Simulation summary

| compound | space group | system | method | remark | result |
|---|---|---|---|---|---|
| amorphous phase of In-Ga-Zn-O with 1:4:1 cation stoichiometry | - | O atom (neighbours Ga at 1.86 Å (which has 5 O), Ga at 2.05 Å (5 O), In at 2.13 Å (5 O); 1.92 Å from the defect) at an O vacancy (charge +2; the missing O was bonded to 3 Ga; nearest metals Ga at 1.8 Å, Ga at 2.1 Å, Ga at 2.3 Å, In at 2.8 Å and Ga at 3.3 Å) | r2SCAN ΔSCF | not checked against measurements; a learned potential made the glass; includes a lasting rearrangement of the glass; without the cell's charged background, about 0.2 eV higher per unit of positive charge | EB(O 1s) − ⟨EB(O 1s, defect-free film)⟩ -0.14 eV |
| amorphous form of InGaZnO4 | - | O atom (neighbours Ga at 1.81 Å (which has 4 O), In at 2.06 Å (5 O), In at 2.14 Å (5 O); 2.72 Å from the defect) at interstitial H (charge -1; as H on metal; nearest metals In at 1.8 Å, In at 2.0 Å, Ga at 3.0 Å, Ga at 3.0 Å and In at 3.1 Å) | LAK ΔSCF on r2SCAN geometries | not checked against measurements; a learned potential made the glass; usually not the lowest form at this charge; includes a lasting rearrangement of the glass; without the cell's charged background, about 0.2 eV higher per unit of positive charge | EB(O 1s) − ⟨EB(O 1s, defect-free film)⟩ -0.38 eV |
| amorphous form of Ga2O3 | - | O atom (neighbours Ga at 1.82 Å (which has 5 O), Ga at 1.84 Å (4 O), Ga at 1.89 Å (4 O); 3.07 Å from the defect) at an O vacancy (charge +2; the missing O was bonded to 3 Ga; nearest metals Ga at 2.2 Å, Ga at 2.4 Å, Ga at 2.7 Å, Ga at 3.4 Å and Ga at 3.5 Å) | LAK ΔSCF on r2SCAN geometries | not checked against measurements; a learned potential made the glass; without the cell's charged background, about 0.2 eV higher per unit of positive charge | EB(O 1s) − ⟨EB(O 1s, defect-free film)⟩ 0.38 eV |
| a-SiO2 on a-InGaZnO4 | - | O atom (bonded to 1 H at 1.01 Å, 1 Ga at 1.90 Å and 1 In at 2.17 Å; bonded to the added H; 6.8 Å into the amorphous InGaZnO4 from the interface) at an O vacancy with added H (charge +3; 6.3 Å into the amorphous InGaZnO4 from the interface) in a stack | HSE06 ΔSCF | atoms' shifts narrowly missed their lab check; one small model of the interface; includes a wider rearrangement of the stack; atoms move off their sites; the passivant doesn't stay bonded at the defect | O 1s chemical shift relative to the same atom in the absence of the defect 2.74 eV |
| monoclinic HfO2(010) sandwiched between TiN(001) electrodes with an excess of 3.7 O atoms/nm² | - | O atom (bonded to 4 Hf at 2.09 to 2.50 Å; 4.6 Å into the monoclinic HfO2(010) from the electrode's outer plane) in a stack | LAK ΔSCF on r2SCAN geometries | atoms' shifts narrowly missed their lab check; one small model of the interface; the shift's zero is unsure by a few tenths of an eV | core-level shift (CLS) of O 1s from its mean binding energy in (010)-oriented monoclinic HfO2 between 3 and 5.5 Å from the metal 0.05 eV |
| monoclinic ZrO2(010) sandwiched between TiN(001) electrodes with an excess of 5.5 O atoms/nm² | - | O atom (bonded to 4 Zr at 2.16 to 2.46 Å; 2.8 Å from the defect's centre; 4.4 Å into the monoclinic ZrO2(010) from the electrode's outer plane) at Cl on O's site (2.1 Å into the monoclinic ZrO2(010) from the electrode's outer plane) in a stack | r2SCAN ΔSCF | atoms' shifts narrowly missed their lab check; one small model of the interface; the shift's zero is unsure by a few tenths of an eV | BE(O 1s) − mean BE(O 1s in defect-free monoclinic ZrO2(010), 3–5.5 Å from the metal) 0.03 eV |
| alpha-alumina | - | Ga–O defect pair (Ga_Al–O_i), charge -2, atom: O with 4 Al at 1.87 to 1.92 Å and 4 O at 2.14 to 2.43 Å, part of the defect | PBEsol ΔSCF on r2SCAN geometries | such values missed their lab check | O 1s core-level binding energy shift from the defect-free crystal -2.02 eV |
| HfO2/In-terminated InAs(001) | - | O atom (bonded to 2 Hf at 2.05 to 2.11 Å and 1 In at 2.16 Å; 0.7 Å into the amorphous HfO2 from the interface) in a stack | HSE06 ΔSCF | atoms' shifts narrowly missed their lab check; one small model of the interface | O 1s BE shift (reference: mean peak position inside the amorphous HfO2 film) -0.49 eV |
| beta-silicon nitride | #176 | O–O defect pair (O_N–O_i), charge -3, on the N site with 3 Si at 1.73 to 1.74 Å, atom: O with 3 Si at 1.72 to 1.82 Å and 1 N at 2.18 Å, part of the defect | r2SCAN ΔSCF | such values missed their lab check | O 1s BE shift referenced to the oxygen-on-nitrogen defect with charge +1 -4.82 eV; initial-state component of the O 1s XPS chemical shift, referenced to oxygen substituting for nitrogen in the +1 charge state -4.76 eV; core-hole screening contribution to the O 1s binding-energy shift with respect to substitutional O_N with charge +1 -0.06 eV |
| amorphous Y2O3 on amorphous SiO2 | - | O atom (bonded to 1 Si at 1.65 Å and 2 Y at 2.25 to 2.28 Å; 1.0 Å into the amorphous Y2O3 from the interface) in a stack | HSE06 ΔSCF | atoms' shifts narrowly missed their lab check; one small model of the interface | O 1s BE shift (reference: mean peak position inside the amorphous Y2O3 film) 1.67 eV |
| amorphous In-Ga-Zn oxide (In:Ga:Zn = 5:1:3) | - | O atom (of a hydroxyl; neighbours In at 2.21 Å (which has 6 O), In at 2.25 Å (5 O), In at 2.37 Å (6 O); H at 1.000 Å; 1.0 Å from the defect) at interstitial H (charge +1; as a hydroxyl; nearest metals Zn at 2.3 Å, In at 2.6 Å, In at 2.7 Å, In at 2.8 Å and In at 2.9 Å) | r2SCAN ΔSCF | a learned potential made the glass; without the cell's charged background, about 0.2 eV higher per unit of positive charge | EB(O 1s) − ⟨EB(O 1s, defect-free film)⟩ 0.88 eV |
| a-HfO2/a-SiO2 stack (model 2) | - | O atom (bonded to 2 Si at 1.58 to 1.60 Å with an angle of 164°; 5.9 Å into the amorphous SiO2 from the interface) in a stack | PBEsol ΔSCF on HSE06 geometries | atoms' shifts narrowly missed their lab check; one small model of the interface; includes this model's interface dipole | O 1s BE shift (reference: mean peak position inside the amorphous HfO2 film) 1.88 eV; initial-state O 1s core-level shift with respect to the average line position inside the a-HfO2 0.12 eV; final-state (relaxation) component of the O 1s chemical shift referenced to the mean peak position inside the amorphous HfO2 1.76 eV |
| monoclinic HZO | #7 | Si–H defect pair (Si_Hf–H_i), polar orthorhombic phase, Hf and Zr in alternate (001) planes, charge +1, atom: O with 1 Hf at 2.01 Å and 2 Zr at 2.03 to 2.13 Å, 1.9 Å from the defect | HSE06 ΔSCF on r2SCAN geometries | such values missed their lab check | O 1s XPS chemical shift vs. the equivalent site in the defect-free crystal -0.40 eV; O 1s BE shift referenced to the mean over O sites in the pristine host -0.16 eV |
| amorphous In-Zn oxide (In:Zn = 1:1) | - | O atom (neighbours In at 2.12 Å (which has 6 O), In at 2.13 Å (6 O), In at 2.15 Å (6 O), In at 2.57 Å (5 O)), defect-free, quenched sample 2 | HSE06 ΔSCF on r2SCAN geometries | not checked against measurements; a learned potential made the glass | EB(O 1s) − ⟨EB(O 1s, defect-free film)⟩ -0.39 eV |
| Al2O3 on Al0.25Ga0.75N(0001) | - | O atom (bonded to 3 Al at 1.74 to 1.97 Å; 1.1 Å from the defect's centre; 4.7 Å into the amorphous Al2O3 from the interface at the N face (000-1) of Al0.25Ga0.75N) at an O vacancy (charge +2; 3.9 Å into the amorphous Al2O3 from the interface at the N face (000-1) of Al0.25Ga0.75N) in a stack | r2SCAN ΔSCF on HSE06 geometries | atoms' shifts narrowly missed their lab check; one small model of the interface; the glass has partly ordered; includes a wider rearrangement of the stack; atoms move off their sites | O 1s chemical shift relative to the same atom in the absence of the defect 1.26 eV |
| amorphous form of In2O3 | - | O atom (of a hydroxyl; neighbours In at 2.17 Å (which has 6 O), In at 2.35 Å (6 O); H at 0.995 Å; 0.99 Å from the defect) at interstitial H (charge +1; as a hydroxyl; nearest metals In at 2.4 Å, In at 2.4 Å, In at 2.8 Å, In at 2.9 Å and In at 3.3 Å) | HSE06 ΔSCF on r2SCAN geometries | a learned potential made the glass; without the cell's charged background, about 0.2 eV higher per unit of positive charge | EB(O 1s) − ⟨EB(O 1s, defect-free film)⟩ 0.88 eV |